Calculations on a Bi atom occupying a Mg lattice site (Bi_Mg) in rutile magnesium fluoride with DD-RSH-CAM yield a distance from the Bi atom to its nearest neighbour, F (charge -3) of 2.32 Å, a displacement of the Bi atom from the lattice site (charge -3) of 1.06 Å, a distance from the Bi atom to its nearest neighbour, Mg (charge -4) of 2.72 Å, a displacement of the Bi atom from the lattice site (charge -4) of 1.12 Å, a distance from the Bi atom to its nearest neighbour, Mg (charge -5) of 2.79 Å and a displacement of the Bi atom from the lattice site (charge -5) of 1.73 Å.